DFT results

orthorhombic Mg2La3ScZr2O2 (Fmmm, orthorhombic) was studied in DFT-PBEsol, where its volume equals 21.5 Å^3/atom.

tetragonal MgGaP (P4/nmm, tetragonal) was studied in DFT (LDA), where its volume equals 18.8 Å^3/atom.